Computed values

tetragonal Ba3Y2F12 in P4/mbm by DFT-r2SCAN => average Bader volume of Ba 23.1 Å3, average Bader volume of Y 11.6 Å3, average Bader volume of F 14.3 Å3
rhombohedral Sc4Pt2Ag in R-3m by DFT-r2SCAN => average Bader volume of Sc 11.8 Å3, average Bader volume of Pt 35.3 Å3, average Bader volume of Ag 22.1 Å3
monoclinic CdCoP4O12 in C2/c by r²SCAN+U => average Bader volume of Cd 14.2 Å3, average Bader volume of Co 9.1 Å3, average Bader volume of P 2.9 Å3, average Bader volume of O 15.7 Å3
Sr2MgAg3Sb4 in P-4m2 by r²SCAN+rVV10 => average Bader volume of Sr 21.3 Å3, average Bader volume of Mg 7.4 Å3, average Bader volume of Ag 23.6 Å3, average Bader volume of Sb 35.8 Å3
tetragonal Sc2MgIr4In in P4/mmm by DFT-r2SCAN => average Bader volume of Sc 9.2 Å3, average Bader volume of Mg 5.0 Å3, average Bader volume of Ir 22.8 Å3, average Bader volume of In 14.1 Å3
orthorhombic Mn3Zn5 in Cmmm by DFT-r2SCAN => average Bader volume of Mn 13.2 Å3, average Bader volume of Zn 14.6 Å3
orthorhombic La3Pd2Sn7 in Cmmm by DFT-r2SCAN => average Bader volume of La 24.4 Å3, average Bader volume of Pd 22.6 Å3, average Bader volume of Sn 27.9 Å3
tetragonal Y5Ru2Sn in I4/mcm by DFT-r2SCAN => average Bader volume of Y 18.8 Å3, average Bader volume of Ru 32.0 Å3, average Bader volume of Sn 44.8 Å3
rhombohedral Cs2NpTa3O12 in R-3m by DFT-r2SCAN => average Bader volume of Cs 37.9 Å3, average Bader volume of Np 13.1 Å3, average Bader volume of Ta 9.0 Å3, average Bader volume of O 15.2 Å3
monoclinic C6H7NO3 in P21/m by r²SCAN+rVV10 => average Bader volume of C 8.6 Å3, average Bader volume of H 6.0 Å3, average Bader volume of O 14.1 Å3, average Bader volume of N 15.0 Å3
Rb2PuTa2O7 in I4/mmm by r²SCAN+U => average Bader volume of Rb 24.4 Å3, average Bader volume of Pu 18.4 Å3, average Bader volume of Ta 9.3 Å3, average Bader volume of O 13.5 Å3
rhombohedral NbSeS in R3m by r²SCAN+rVV10 => average Bader volume of Nb 13.2 Å3, average Bader volume of Se 25.9 Å3, average Bader volume of S 23.8 Å3
trigonal BaYPd2P2 in P-3m1 by DFT-r2SCAN => average Bader volume of Ba 25.9 Å3, average Bader volume of Y 14.7 Å3, average Bader volume of Pd 21.4 Å3, average Bader volume of P 22.8 Å3
cubic Li2CdPb in F-43m by DFT-r2SCAN => average Bader volume of Li 4.3 Å3, average Bader volume of Cd 30.6 Å3, average Bader volume of Pb 43.6 Å3
monoclinic SrCa2MoO6 in P21/c by DFT-r2SCAN => average Bader volume of Sr 16.3 Å3, average Bader volume of Ca 12.1 Å3, average Bader volume of Mo 8.4 Å3, average Bader volume of O 14.6 Å3
rhombohedral Cu6AgZn12 in R-3 by DFT-r2SCAN => average Bader volume of Cu 13.0 Å3, average Bader volume of Ag 17.1 Å3, average Bader volume of Zn 12.9 Å3